DFT results

HCOOH* → HCO* + OH* on CH<sub>3</sub>-precovered Ru(0001) (5.9 CH<sub>3</sub>/nm²), 1.02 nm² of surface per periodic cell by harmonic transition-state theory on r2SCAN+rVV10//rev-vdW-DF2 (remark: the same calculation in rev-vdW-DF2 missed its lab check on clean surfaces' barriers; an adsorbed state may be short-lived) → log10(k<sub>rev</sub>/s⁻¹) at 300 °C, per site at unit coverages 6.0
amorphous Al2O3 on amorphous InGaZn4O7, Zn atom (bonded to 3 O at 2.00 to 2.05 Å and 1 Zn at 2.78 Å; 1.7 Å from the defect's centre; 1.4 Å into the amorphous InGaZn4O7 from the interface) at an O vacancy (charge 0; 2.2 Å into the amorphous InGaZn4O7 from the interface) in a stack by r2SCAN ΔSCF on HSE06 geometries (remark: atoms' shifts narrowly missed their lab check; one small model of the interface) → Zn 2p CLS vs. the same atom with the defect absent 0.17 eV
O_i near SiO<sub>2</sub> on polar-face 4H-SiC (model 3), 0.3 Å into the 4H-SiC from interface 1, the Si face, (0001), of 4H-SiC against SiO2, bonded to 2 Si at charge 0, bonded to 2 Si at charge -2 by TASK (remark: one site in one model; shallow levels aren't counted; the defect moves or rebonds away from this site; its depth differs with its charge) → q(E<sub>F</sub> = E<sub>VBM</sub>), 4H-SiC 0.00 e, thermodynamically stable charge state with the Fermi level at the 4H-SiC CBM -2 e
titanium aluminum carbide Ti<sub>2</sub>AlC in P6<sub>3</sub>/mmc, hexagonal, Pt diffusing by the vacancy mechanism, on the Al sublattice, in a pair with one Al vacancy by DFT-r2SCAN (remark: this method missed its lab check; diffusion in real samples may be far faster) → equilibrium-vacancy diffusion activation energy with μ_Al set to bulk Al 3.71 eV
hydroxylated monoclinic ZrO<sub>2</sub>(-111) surface (4.5 bridging OH/nm²), Ta atom (in C12H29N3Ta; bonded to 3 N, and to 2 O of the surface) of the adsorbed product of the step O-H* + Ta(NtBu)(NEt2)3 → O-Ta(NtBu)(NEt2)2* + HNEt2, surface concentration Γ = 0.75 nm⁻² by r2SCAN on r2SCAN+rVV10 geometries (remark: the product may have lower forms) → ground-state q<sub>Bader</sub>(Ta) 2.60 e, Bader charge of Ta with the core hole (hole charge included) 2.36 e, ΔN<sub>Bader</sub> of the adsorbate (core-hole state minus ground state, overestimates charge transfer) 0.41
CoCp(CO)2 adsorbed on aminated monoclinic HfO2(001), with 3.8 bridging NH2 and 3.8 bridging OH per nm², molecular adsorbate, areal density 0.95 nm⁻² by HSE06-D3//r2SCAN+rVV10 (remark: not checked against measurements; the surface is metastable, as it has a lower form; at best metastable, as a reacted form is lower in r2SCAN+rVV10) → adsorption energy (negative if bound) -0.80 eV
aqueous reaction of the HF<sub>2</sub>⁻ ion with HfF<sub>3</sub>-NHHf(OH)<sub>3</sub> (a model cluster for the oxidised surface of hafnium nitride) that breaks the Hf–N bond, 1 M etchant, 3 more waters treated explicitly, bond from the metal to the incoming group forms first by LC-ωPBE-D3(BJ)/SMD//B3LYP-D4 (remark: this method missed its lab check; includes the metal's uptake of water; the metal may hold too few waters; forms with a further bridge, which can be much lower, were left out) → Gibbs free energy of the product complex relative to the separated reactants at 25 °C -332.7 kJ mol⁻¹
reaction Rh(cod)(Cp)* → Rh(cyclo[CCH2CH2CHCHCH2CH2CH])(Cp)* + H* on Rh(211) precovered with 1.1 (Cp) per nm², 1.78 nm² cell, cod: 1,5-cyclooctadiene by harmonic transition-state theory on RPBE//rev-vdW-DF2 (remark: may be too fast, as any rise to the separated fragments isn't counted) → common logarithm of the reaction probability per surface collision from the gas phase at 300 °C, layer blocking not included -25.4
zinc-blende GaP in F-43m, O on P's site next to Si on Ga's site, charge +1, spin 1/2, about Cs symmetry, nucleus: P with 4 Ga at 2.33 to 2.38 Å, 2.33 Å from the atom with the most spin, mean of 2 alike by r2SCAN on HSE06 geometries (remark: this charge is never the stable one) → integrated spin magnetization in the atom's Voronoi volume 0.034 electrons
InN(0001)-(2×2):H with N adatoms, reaction AlCl3(g) + H* → AlCl2* + HCl(g) (exchange with a surface group; the molecule's Cl atom bonds to the surface group's H atom, and the rest of the molecule stays on the surface) at a surface N adatom, cell cross-section 1.30 nm² parallel to the surface by r2SCAN+rVV10 (remark: the saddle may be that of another motion) → TS distance between the Cl and H atoms that become bonded 1.29 angstrom, R(N-H) in the transition-state geometry, bond broken 2.66 angstrom, R(Al-Cl) in the transition-state geometry, bond broken 2.53 angstrom, lower bound on ν<sub>imag</sub> at the transition state 99 1/cm
hafnon (hafnium(IV) silicate), Fe dopant on a Hf site, charge 0, spin 3, about C1 symmetry, nucleus: O with 1 Si at 1.67 Å and 1 Hf at 2.14 Å, 2.8 Å from the atom with the most spin by PBEsol on HSE06 geometries (remark: the ground state is unsure; not a gapped ground state in this method) → ¹⁷O hyperfine coupling (A<sub>xx</sub> + A<sub>yy</sub> + A<sub>zz</sub>)/3 -4.15 MHz, anisotropic part b of the ¹⁷O hyperfine interaction (A∥ = a<sub>iso</sub> + 2b) -12.6 MHz, ¹⁷O quadrupolar coupling constant C<sub>Q</sub> -6.82 MHz, integrated spin magnetization in the atom's Voronoi volume 0.483 electrons
α-cristobalite SiO2(101) with 4.9 single silanols per nm², band of the O-H stretch of OH bonded to Hf and Si (one mode per cell) at the reacting site after the step Hf-O-H* + GaMe3 → Hf-O-GaMe2* + CH4 (earlier: HfCl4 binds at O-H and loses Cl as HCl, then H2O replaces the grafted group's Cl with OH, releasing HCl (three times)), 1.6 nm² cell by rev-vdW-DF2 (remark: the product may have lower forms) → average interatomic distance in the bonds that stretch 0.982 angstrom
polar o-HfO<sub>2</sub> with 6.25% of the cations replaced by Sn, (111) film, equibiaxial strain -2%, one SQS realization (Hf<sub>30</sub>Sn<sub>2</sub>O<sub>64</sub>), lowest unconstrained path found for polarization switching in 32 f.u. by DFT-PBEsol (remark: not checked against measurements) → transition-state energy for polarization switching, relative to the initial polar state 26.1 meV per formula unit
gas-phase reaction Ti(CH<sub>3</sub>CH(CH<sub>3</sub>)O)4 + Si<sub>2</sub>H<sub>6</sub> → TiH(CH<sub>3</sub>CH(CH<sub>3</sub>)O)3 + CH<sub>3</sub>CH(CH<sub>3</sub>)OSiH<sub>2</sub>SiH<sub>3</sub> by PBE0-D3(BJ)//ωB97X-D3(BJ) (remark: not checked against measurements) → molar reaction enthalpy Δ<sub>r</sub>H at T = 298 K 74.5 kJ mol⁻¹
diamond cubic Si in Fd-3m, Au on Si's site next to interstitial Li, charge -1, spin 1/2, about C1 symmetry, nucleus: Si with 4 Si at 2.35 to 2.37 Å, 5.88 Å from the atom with the most spin by r2SCAN on HSE06 geometries (remark: the isotropic part lacks core polarization) → ²⁹Si Fermi contact term -23.9 MHz, axial spin-dipolar term b of the ²⁹Si A-tensor (A∥ = a<sub>iso</sub> + 2b) -3.55 MHz
rock-salt magnesium monoxide, Ga dopant on a Mg site adjacent to a Sc dopant on a Mg site, charge -1, spin 1/2, about C2v symmetry, nucleus: Ga with 6 O at 2.19 to 2.44 Å, part of the defect, 2.71 Å from the atom with the most spin by PBEsol on HSE06 geometries (remark: not a gapped ground state in this method; the isotropic part lacks core polarization) → Fermi contact term for ⁶⁹Ga -323 MHz, b(⁶⁹Ga) (axial hf term, A∥ = a + 2b) -8.64 MHz
Y<sub>2</sub>O<sub>3</sub> glass, reaction Y-O + NH3 → Y-NH2 + H-O of one molecule with one Y-O bond, for one 2.21 Å bond chosen as representative, with 6 O around the Y under attack and 4 Y around the leaving O, at 94°, 106° and 132° to the bond by r2SCAN on r2SCAN+rVV10 geometries (remark: barely checked against measurements; a learned potential made the glass; other bonds change too; probably about 0.2 eV too low, to judge by coupled cluster on molecules; the search is unsure in glasses with a metal; the highest of 2 saddles; includes the molecule's move from another atom, where it may react more easily; the attacked bond doesn't fully break) → E<sub>act</sub> with respect to the molecule's most favorable state next to the bond 1.07 eV
gas-phase dissociative ionization e⁻ + Ti(SiMe3)(OMe)3 → Ti(SiMe3)(OMe)2⁺ (rearranged) + OCH3 + 2 e⁻ by PBE0-D3(BJ)//ωB97X-D3(BJ) (remark: not checked against measurements) → thermochemical threshold at 0 K 10.18 eV
F-43m phase of AlAs with Ge-for-Al substitution at 6.25% of the Al positions (doping level 1.4×10²¹ cm⁻³), periodic charge-neutral doping, pristine r2SCAN lattice constants, SOC not included by LAK on r2SCAN geometries (remark: not checked against measurements) → Ge share of the CB edge 7.4 %, CBM spin splitting (minority − majority) 0.042 eV
amorphous In-Zn-O with In:Zn = 2:1, In atom (bonded to 5 O; to 6 O without the defect; 2.15 Å from the defect) at an O vacancy (charge +2; the missing O was bonded to 2 In and 1 Zn; nearest metals Zn at 1.5 Å, In at 2.1 Å, Zn at 2.7 Å, In at 2.9 Å and Zn at 3.1 Å) by HSE06 on r2SCAN geometries (remark: such values missed their lab check, which had only other elements; a learned potential made the glass) → ¹¹⁵In NQCC (C_Q) -258 MHz
2H-aluminium nitride, Si dopant on an Al site adjacent to the Al vacancy, charge -1, spin 1/2, about C1 symmetry, nucleus: Al with 4 N at 1.87 to 1.90 Å, 1.87 Å from the atom with the most spin, the higher in isotropic coupling's size of 2 such by PBEsol on HSE06 geometries → ²⁷Al C<sub>Q</sub> 3.92 MHz, integrated spin magnetization in the atom's Voronoi volume 0.000 electrons
Ge(001)-(2×1) with all other surface sites capped by H, reaction AsH3(g) → AsH2* + H* (dissociative adsorption; AsH2 goes to the Ge atom and H to the Sn atom) at the two atoms of one dimer (bare Ge and bare Sn), cell cross-section 2.56 nm² parallel to the surface by HSE06-D3(BJ)//r2SCAN+rVV10 with a ωB97M-V cluster correction (remark: not checked against measurements) → E<sub>ads</sub> before reaction (negative = bound) -0.87 eV, reaction energy from separated reactants to product -1.68 eV
GaN(10-10), with one NH2 on each top Ga and one H on each top N, reaction N-GaMe2* + N2H4 → N-GaMe(NHNH2)* + CH4 (co-reactant's ligand exchange; following N-H* + GaMe3 → N-GaMe2* + CH4; the grafted Ga is bonded to one N and one NH2 of the surface), 0.99 nm² cell by HSE06-D3(BJ)//r2SCAN+rVV10 → computed thin-slab band gap with surface states for the starting surface 3.57 eV, slab HOMO energy vs. vacuum before reaction -5.83 eV, slab LUMO energy relative to vacuum before the reaction step -2.27 eV, computed thin-slab band gap including surface states after the reaction and removal of any gaseous product 3.57 eV, position of the slab's highest filled level on the vacuum scale following the reaction and release of any volatile product -5.84 eV, energy of the slab's lowest unoccupied state relative to the vacuum level after reaction and removal of any gas-phase product -2.27 eV
gas-phase protolysis Ru(CH3)Cp(CO)2 + CH3OH → Ru(CH3O)(CH3)(CO)2 + CpH by ωB97M-V//ωB97X-D3(BJ) → Eckart tunneling correction factor for the highest transition state at 100 °C 1, Eckart tunneling correction factor for the highest transition state at 200 °C 1, Eckart tunneling correction factor for the highest transition state at 300 °C 1, Eckart tunneling correction factor for the highest transition state at 400 °C 1
(0001)-oriented beta-Si<sub>3</sub>N<sub>4</sub> with surface concentrations of 6.0 NH<sub>2</sub>/nm2 and 6.0 NH/nm2, reaction N-Zr(NMe2)3* + NH3 + NH3 → N-Zr(NH2)(NMe2)2* + HNMe2 + NH3 (co-reactant's ligand exchange; following N-H* + Zr(NMe2)4 → N-Zr(NMe2)3* + HNMe2; the grafted Zr is bonded to one NH and one NH2 of the surface), calculated in a cell of 1.50 square nanometers by r2SCAN+rVV10 → H-N distance at the transition state (a bond that the reaction forms, shorter of two) 1.14 Å, H-N distance at the transition state (a bond that the reaction forms, longer of two) 1.49 Å, saddle-point distance R(Zr···N) of the bond formed in the reaction 2.32 angstrom, transition-state N-H bond length, shorter of the two bonds broken 1.16 angstrom, transition-state N-H bond length, longer of the two bonds broken 1.54 angstrom, saddle-point distance R(Zr···N) of the bond broken in the reaction 2.32 angstrom
hydroxylated β-Ga<sub>2</sub>O<sub>3</sub>(010) surface with 5.8 terminal and 5.8 bridging OH groups per nm², N atom (in C4H13N2OSn; bonded to 2 C and Sn) of the adsorbed product of the step O-Sn(NMe2)3* + H2O → O-Sn(NMe2)2(OH)* + HNMe2 (earlier: Sn(NMe2)4 binds at O-H and loses NMe2 as HNMe2), surface concentration Γ = 0.73 nm⁻² by r2SCAN+rVV10 (remark: the product may have lower forms) → N–C bond length 1.45 angstrom, N–Sn bond length 2.06 angstrom, z coordinate relative to the highest non-hydrogen atom of the slab without adsorbate 2.1 angstrom
gas-phase protolysis Hf(N(CH<sub>3</sub>)<sub>2</sub>)4 + CH<sub>3</sub>OH → Hf(N(CH<sub>3</sub>)<sub>2</sub>)3(CH<sub>3</sub>O) + HN(CH<sub>3</sub>)<sub>2</sub> by ωB97X-D3(BJ) → newly formed Hf–O bond distance in product 1 1.95 angstrom, Mayer bond order of the new Hf-O bond in the first product 1.00, charge on Hf in the first product from Hirshfeld population analysis 0.73 e, length of the newly formed H–N bond in the second product 1.01 angstrom, Mayer bond order of the second product's new hydrogen–nitrogen bond 0.98
clean Mo(110), band of the symmetric Mo-Si stretch of SiH bonded to three Mo (one mode per cell) at the reacting site before the step Cl* + SiH3* → SiH3Cl (earlier: SiH3Cl dissociates at its bond to Cl), cell covering 1.1 square nanometres by DFT-PBEsol → average interatomic distance in the bonds that stretch 2.528 angstrom
Sn_Si at the (113) twin boundary in C54 TiSi<sub>2</sub>, one impurity atom per 0.72 nm², a being the shortest cell edge and c the longest by DFT-PBEsol (remark: not checked against measurements; the fracture surfaces are metastable) → Rice-Wang change in work of separation per solute atom, solute at its most stable site on either fracture surface (negative if embrittling) -0.63 eV
clean Ta(110), ordered monolayer of the amine C10H6F17N (R-NH2 → RNH2*, R = 1H,1H,2H,2H-perfluorodecyl) by optB88-vdW on rev-vdW-DF2 geometries (remark: this kind of calculation missed its lab check) → energetically most favorable coverage on a per-molecule basis (out of 2.61, 3.26 and 3.72) 2.61 molecules/nm²
gas-phase addition reaction of MoOCl<sub>3</sub> with SiH<sub>2</sub>Cl<sub>2</sub> giving Mo(SiH<sub>2</sub>ClO)Cl<sub>4</sub> by PBE0-D3(BJ)//ωB97X-D3(BJ) (remark: not checked against measurements) → Δ‡H at 298 K (doublet PES, referenced to separated reactants) 47.5 kJ mol⁻¹
a 2-atom Ti cluster on bare wurtzite ZnO(10-10), lowest form found, including any reaction with the surface by DFT-PBEsol (remark: the same calculation in r2SCAN+rVV10 missed its lab check; may include a change of the surface itself; an atom lies within the surface; it reacts with the surface, and a lower structure may well be missing) → cluster binding energy per atom vs. separated adatoms on the surface (positive = bound) -0.29 eV, formation energy per atom with respect to bulk metal -2.47 eV